Calculated properties

[mBJ] ZnMgCdO3 in P1: conduction-band effective mass = 0.37 m0
[DFT (PBE)] Mg2CaS3O12 in P63/m: conduction-band effective mass = 0.66 m0
[AM05] ordered Mg0.75Zn0.25S0.25Se0.25Te0.5 in Pm: conduction-band effective mass = 0.19 m0
[DFT (PBE)] ordered LiCl0.6Br0.4 in R-3m: conduction-band effective mass = 0.44 m0
[rSCAN] BaPbTi2O6 in I4mm (remark: doubtful): conduction-band effective mass = 0.91 m0
[DFT-LDA] Ge5SSe2Te2 in Cm (remark: doubtful: the gap is so narrow that the bands may be inverted): conduction-band effective mass = 0.13 m0
[r2SCAN+rVV10] GeSb2S2Te2 in R3m (remark: doubtful): conduction-band effective mass = 0.23 m0
[GLLB-SC] HfSSe in C2/m, two-dimensional structure, 3-layer stack (remark: doubtful): conduction-band effective mass = 0.38 m0
[DFT-LDA] KGaF4 in I-4m2: conduction-band effective mass = 0.67 m0
[DFT (PBEsol)] ordered Cs0.25Na0.25K0.5Cl in Amm2: conduction-band effective mass = 0.45 m0
[DFT-LDA] WSSe in R3m, sheet, 1 layer (remark: doubtful): conduction-band effective mass = 0.62 m0
[DFT (PBEsol)] 3R-molybdenum disulfide in R3m, two-dimensional structure, 1-layer slab: conduction-band effective mass = 0.44 m0